Simulation summary

## Ag₃Cl₆I₂Ru in C2/m, #12
r²SCAN+rVV10 results
nearest-neighbour bond length d(Ru–Cl): 2.33 Å
nearest-neighbour bond length d(Ag–I): 2.76 Å
nearest-neighbour bond length d(Ag–Cl): 2.78 Å